Calculated properties

With GGA-PBEsol, we obtain for TaW2Mo [P2/m] a shortest Mo nearest-neighbour distance of 2.736 Å and a longest Mo bond length in the first coordination shell of 2.757 Å.
Calculations on monoclinic MoTa$_2$VO$_8$ [Cm, No. 8] with GGA-PBE yield a shortest Mo nearest-neighbour distance of 1.776 Å and a longest Mo bond length in the first coordination shell of 1.776 Å.